Simulation summary

crystal & symmetry & theory & result \\
\hline
Cs$_2$NbCl$_4$F$_2$ & I4/mmm & r²SCAN+rVV10 & effective mass of electrons in the (001) plane 24 m_0; electron effective mass along the c axis 13 m_0 \\
KPb$_2$NpBr$_8$ & P2/m & r²SCAN+rVV10 & electron effective mass along b 26 m_0; effective electron mass at 10° to the [101] direction 41 m_0 \\
KYMgCl$_6$ & P$\bar{3}$1c & r²SCAN+rVV10 & effective mass of electrons in the (001) plane 2.4 m_0; electron effective mass along the c axis 20 m_0 \\
YbMn(PO$_4$)$_2$ & P$\bar{1}$ & r²SCAN+U & electron effective mass at 14° from the b axis 36 m_0 \\
CdTeO$_4$ & P2/c & r²SCAN & effective electron mass at 19° to the [101] direction 0.23 m_0; electron effective mass along b 0.28 m_0; effective electron mass at 21° to the [10$\bar{1}$] direction 0.32 m_0 \\
LiMg2TcN4 & Pmn21 & r²SCAN & m$_e$* along a 1.3 m_0; electron effective mass along the c axis 1.9 m_0; electron effective mass along b 4.5 m_0 \\
CaNb2O(P4O13)(P2O7) & C2/m & r²SCAN & electron effective mass along b 0.56 m_0 \\
CsCuScBr6 & P1 & r²SCAN+rVV10 & effective electron mass at 7° to the [110] direction 2.8 m_0; effective electron mass at 17° to the [1$\bar{1}$1] direction 6.5 m_0; electron m* at 18° relative to the a–b plane normal 30 m_0 \\
Na2AgRhBr6 & R3 & r²SCAN+rVV10 & effective mass of electrons in the (001) plane 1.6 m_0; electron effective mass along the c axis 0.91 m_0 \\
Cr$_2$ZrO$_8$ & Pmn2$_1$ & r²SCAN & m$_e$* along a 1.9 m_0; electron effective mass along the c axis 2.3 m_0; electron effective mass along b 4.7 m_0 \\
Ba$_4$Cr$_2$TaS$_9$ & P321 & r²SCAN & effective mass of electrons in the (001) plane 7.5 m_0; electron effective mass along the c axis 1.1 m_0 \\
LiVTeO$_6$ & P$\bar{3}$1c & r²SCAN & effective mass of electrons in the (001) plane 0.77 m_0; electron effective mass along the c axis 24 m_0 \\
SrCaB$_2$O$_5$ & Pbca & r²SCAN & electron effective mass along the c axis 0.50 m_0; m$_e$* along a 0.52 m_0; electron effective mass along b 0.60 m_0 \\
In(SO$_4$)(OH) & C2/c & r²SCAN & electron effective mass at 19° from the c axis 0.41 m_0; m$_e$* at 19° from the (100) plane normal 0.44 m_0; electron effective mass along b 0.57 m_0 \\
Na3Rh(NO2)6 & R-3m & r²SCAN & effective mass of electrons in the (001) plane 7.6 m_0; electron effective mass along the c axis 12 m_0 \\
Bi$_2$Ge$_3$O$_9$ & P6$_3$/m & r²SCAN & effective mass of electrons in the (001) plane 1.2 m_0; electron effective mass along the c axis 0.46 m_0 \\
C$_{36}$H$_{34}$N$_4$O$_4$ & P$\bar{1}$ & r²SCAN+rVV10 & m$_e$* at 9° from the (100) plane normal 18 m_0; electron effective mass at 7° from the b axis 41 m_0 \\
C$_{12}$H$_{23}$NO$_6$ & P1 & r²SCAN+rVV10 & m$_e$* along a 12 m_0 \\
K$_2$HgBr$_2$Cl$_2$ & Pbam & r²SCAN+rVV10 & electron effective mass along the c axis 0.41 m_0; electron effective mass along b 0.53 m_0; m$_e$* along a 0.62 m_0 \\
Sr(SeH)Br & C2/m & r²SCAN+rVV10 & electron m* at 5° relative to the a–b plane normal 0.51 m_0; electron effective mass in a direction tilted 5 degrees from the a axis 0.69 m_0; electron effective mass along b 0.70 m_0 \\
AgPO3 & P21/c & r²SCAN & m$_e$* at 28° from the (100) plane normal 0.50 m_0; electron effective mass along b 0.53 m_0; effective electron mass at 6° to the [10$\bar{1}$] direction 0.69 m_0 \\
AgV(SO$_4$)$_2$ & R$\bar{3}$ & r²SCAN+U & effective mass of electrons in the (001) plane 9.3 m_0; electron effective mass along the c axis 30 m_0 \\
Rb$_2$KNpF$_6$ & P2$_1$/c & r²SCAN & electron m* at 3° relative to the a–b plane normal 0.52 m_0; m$_e$* perpendicular to that axis 0.55 m_0 \\
FrMnF4·2H2O & C2/c & r²SCAN+U & m$_e$* along a 17 m_0; electron effective mass along b 41 m_0 \\
Ba$_2$Mn(PO$_4$)$_2$ & P2$_1$/c & r²SCAN+U & effective electron mass at 18° to the [10$\bar{1}$] direction 0.49 m_0; electron effective mass along b 0.50 m_0; m$_e$* at 33° from the (100) plane normal 0.55 m_0 \\
C$_9$H$_6$BrClS & P2$_1$/c & r²SCAN+rVV10 & electron effective mass at 4° from the c axis 9.4 m_0; m$_e$* at 4° from the (100) plane normal 15 m_0; electron effective mass along b 21 m_0 \\
LiNa$_2$AsS$_4$ & I-42m, No. 121 & r²SCAN & effective mass of electrons in the (001) plane 0.62 m_0; electron effective mass along the c axis 0.84 m_0 \\
AgMnV$_2$O$_7$ & C2 & r²SCAN+U & electron effective mass along b 1.9 m_0; effective electron mass at 18° to the [101] direction 2.7 m_0; effective electron mass at 7° to the [10$\bar{1}$] direction 13 m_0 \\
RbW$_3$Cl$_9$ & P$\bar{3}$ & r²SCAN+U & effective mass of electrons in the (001) plane 27 m_0; electron effective mass along the c axis 14 m_0 \\
Ca$_3$SnSe$_4$ & Cmmm & r²SCAN+rVV10 & electron effective mass along the c axis 0.35 m_0; m$_e$* along a 0.37 m_0; electron effective mass along b 0.84 m_0 \\
Ba$_2$Yb(BO$_3$)$_2$Cl & P2$_1$/m & r²SCAN & m$_e$* along a 8.1 m_0; electron effective mass along b 9.5 m_0 \\
RaCo$_2$(PO$_4$)$_2$ & R$\bar{3}$ & r²SCAN+U & effective mass of electrons in the (001) plane 4.3 m_0 \\